Computed values

- gas-phase dissociation PH(iPr) → P(iPr) + H: ωB97M-V//ωB97X-D3(BJ) (remark: not checked against measurements) bond cleavage energy at 0 K 3.27 eV
- gas-phase dissociation BEtCl → BEt + Cl: CCSD(T)//ωB97X-D3(BJ) (remark: not checked against measurements) bond cleavage energy at 0 K 3.99 eV
- the gas-phase dissociation FeH2(CO)4 → FeH2(CO)3 + CO: r2SCAN-D4//ωB97X-D3(BJ) (remark: not checked against measurements) bond cleavage energy at 0 K 2.17 eV
- the gas-phase dissociation SiMe2(OH) → SiMe2 + OH: ωB97M-V//ωB97X-D3(BJ) (remark: not checked against measurements) bond cleavage energy at 0 K 4.18 eV
- Cl atom loss from gaseous RuH2Cl to form RuH2: r2SCAN-D4//ωB97X-D3(BJ) (remark: not checked against measurements; a species has a lower, rearranged form) bond cleavage energy at 0 K 3.57 eV
- Cl atom loss from gaseous AlCl(SH) to form Al(SH): PBE0-D3(BJ)//ωB97X-D3(BJ) (remark: not checked against measurements) bond cleavage energy at 0 K 3.42 eV
- gas-phase dissociation GeCpCl3 → GeCpCl2 + Cl: PBE0-D3(BJ)//ωB97X-D3(BJ) (remark: not checked against measurements) bond cleavage energy at 0 K 3.86 eV
- gas-phase dissociation AlCl2(NEt2) → AlCl2 + NEt2: ωB97M-V//ωB97X-D3(BJ) (remark: not checked against measurements) bond cleavage energy at 0 K 4.01 eV
- O atom loss from gaseous SiOCl(OH) to form SiCl(OH): CCSD(T)//ωB97X-D3(BJ) (remark: not checked against measurements) bond cleavage energy at 0 K 5.54 eV
- I atom loss from gaseous MoOI2 to form MoOI: r2SCAN-D4//ωB97X-D3(BJ) (remark: not checked against measurements) bond cleavage energy at 0 K 3.17 eV
- F atom loss from gaseous MoF2Cl2 to form MoFCl2: B2GP-PLYP-D3(BJ)//ωB97X-D3(BJ) (remark: not checked against measurements) bond cleavage energy at 0 K 4.61 eV
- gas-phase dissociation RuCp(CO) → RuCp + CO: r2SCAN-D4//ωB97X-D3(BJ) (remark: not checked against measurements) bond cleavage energy at 0 K 2.80 eV